crystal & symmetry & system & theory & remark & result \\
\hline
MgSe4TeZn4 & Cm & neutral Se vacancy (site 4 of 4), 30-atom cell, from the pure elements & AM05 & doubtful: it includes the strain energy of another functional's geometry & formation energy E_f 3.61 eV \\
Co7Ir & R-3m & (11-20) face, 3.8 Å film & r²SCAN & doubtful: the cell isn't fully relaxed & net magnetic moment μ 1.84 μB per atom \\
Hf6VZn5 & Cmmm & (010) surface, 6.9 Å film & SevenNet-0 (machine-learned potential) & - & γ_surf 1.54 J m-2 \\
HSSc & P-6m2 & substitutional Cd impurity at the Sc site, 1 in 8 & HSE06 & doubtful & net spin magnetisation per cell 0.250 μB; largest local spin magnetic moment μ_spin 0.022 μB \\
Fe2Ge & - & (10-10)-oriented film, about 11 Å thick, with Ni for the outermost Fe & r²SCAN & - & calculated bandgap 0.00 eV \\
GeI2La2 & R-3m & - & r2SCAN+D3(BJ) & - & calculated bandgap 0.63 eV \\
AuIr2Si2 & I4/mmm & (101) face, 3.5 Å film & optB88-vdW & doubtful: it includes the strain energy of another functional's geometry & γ_surf 2.01 J m-2 \\
HfSn6V6 & P6/mmm & (10-11) face, 12.4 Å film & optPBE-vdW & - & electronic density of states near the Fermi level (within about 0.2 eV) 0.728 states/eV per atom \\
H4K2Pt & P4_2/mnm & - & HSE06 & - & calculated smallest direct gap 4.417 eV \\
HfSiTi & Pnma & (010) face, 5.5 Å film & r²SCAN & - & calculated bandgap 0.00 eV \\
full-Heusler AlMn2Ti & - & (110) face, 10.4 Å film & WC & doubtful & electronic density of states near the Fermi level (within about 0.2 eV) 0.972 states/eV per atom; spin polarization P close to the Fermi level -47.18 %; largest local spin magnetic moment μ_spin 2.844 μB \\
lithium cadmium borate & P-1 & - & HSE06 & - & heat of formation -2.04 eV atom⁻¹ \\